Formula, Symmetry, Case, Method, Remark, Result
Ba2KO5Sb, No. 71, -, DFT-r2SCAN, -, m_e* 0.46 m_e
ordered Cs1.5Rb0.5PdTe1.5Se0.5, No. 1, -, DFT-r2SCAN, -, ρ_calc 5.248 g cm⁻³; ⟨d_NN⟩ 3.054 angstrom; cell length a 7.173 angstrom; b lattice parameter 7.190 angstrom; lattice parameter c 8.050 angstrom; average distance from Te to its 2 nearest neighbors 2.665 angstrom
InAl2BAs4, P3m1, on the lattice of InAl2BP4, DFT-HSE06, -, calculated band gap 0.22 eV
Bi2GaSbSnZn, No. 44, -, DFT-r2SCAN, -, volume 32.8 Å3/atom
CaSc2Se4, I422, -, DFT-PBEsol, doubtful, mean clamped-ion dielectric constant 7.860; mean long-wavelength refractive index 2.804
AuAsO2, P21/m, -, DFT-r2SCAN, doubtful: it relaxed to a cell whose proportions differ from the given one's by over 8%, mean clamped-ion dielectric constant 6.260; mean long-wavelength refractive index 2.502
CaCu2Zn3, No. 191, -, DFT-PBEsol, without LO-TO splitting, highest-frequency Γ mode without LO–TO splitting 251 1/cm
Br6PbRbTl, No. 149, "biaxially strained by +1.5% in the (11-20) plane, cell otherwise fixed", r2SCAN+rVV10, -, E_strain 1.518 meV atom⁻¹; mean in-plane stress σ_∥ (positive = tensile) 0.405 GPa
Mo3S3SeTe2, No. 8, -, HISS, -, calculated lowest direct bandgap 1.352 eV
MgPdTe, F-43m, -, PET-MAD-S 1.6 (machine-learned potential), -, formation energy from the elements -0.73 eV/atom
CaCdGe, No. 129, -, PET-MAD-S 1.6 (machine-learned potential), -, volume 23.5 Å3/atom
NbRu6Ti, No. 123, -, PET-MAD-S 1.6 (machine-learned potential), -, VRH shear modulus G 68.39 GPa; Young's modulus (Voigt–Reuss–Hill average) 186.9 GPa; stiffness matrix element C11 269.8 GPa; stiffness matrix element C12 216.1 GPa; stiffness matrix element C13 213.5 GPa; stiffness matrix element C33 269.9 GPa